Computed values

When DyRh2In in Fm-3m is calculated with GGA-PBE, the incompressibility is 131 GPa.